Calculated properties

nitrogen vacancy (V_N) in the vicinity of the Al<sub>2</sub>SiO<sub>5</sub>/GaN(0001) interface, 6.2 Å into GaN from interface 2, N-face GaN (000-1) / Al<sub>2</sub>SiO<sub>5</sub>, 4-fold Ga coordination by HSE (remark: one site in one model; a metastable level; this method missed its lab check) -> +2/+1 trap level above the valence band edge of amorphous Al<sub>2</sub>SiO<sub>5</sub> 1.30 eV, conduction band minimum of amorphous Al<sub>2</sub>SiO<sub>5</sub> minus the (+2/+1) charge transition level 4.42 eV